* Nd2LaK3Te6 (space group C2/m): HSE06 (remark: 4f levels left out) computed E_gap 1.98 eV
* TaSe2 (space group P-1): HSE06 computed E_gap 0.00 eV [experiment: TaSe2 (2H, P63/mmc): band gap = 0 eV (a metal, no gap)]
* Sn6NiSr2 (space group P-3m1): r2SCAN computed E_gap 0.00 eV
* PdCu2K3F9 (space group P4/mmm): HSE06 computed E_gap 3.21 eV
* Ba4CaS5 (space group R-3m): HSE06 computed E_gap 3.03 eV
* CaNi2O5 (space group Pmmn): HSE06 computed E_gap 1.86 eV
* KRb2Cs3F6 (space group C2/m): HSE06 computed E_gap 7.51 eV
* Ag2Si2O5 (space group Pbcn): HSE06 computed E_gap 2.87 eV
* C22H24N2O6S (space group P1): HSE06 computed E_gap 3.32 eV
* K2NaV5O14·5H2O (space group P-1): HSE06 computed E_gap 3.74 eV
* Bi2Ru3Zr2 (space group R3m): HSE06 computed E_gap 0.64 eV
* ZrAgCsSeS2 (space group P2_1/m): r2SCAN+rVV10 computed E_gap 0.65 eV
* Ba3B2O6 (space group C2/m): HSE06 computed E_gap 4.61 eV
* GeS2O8 (space group C2/m): HSE06 computed E_gap 5.74 eV
* GdLi3P2 (space group P-3m1): HSE06 computed E_gap 0.75 eV
* Bi4Au2Ba3 (space group C2/m): r2SCAN+rVV10 computed E_gap 0.00 eV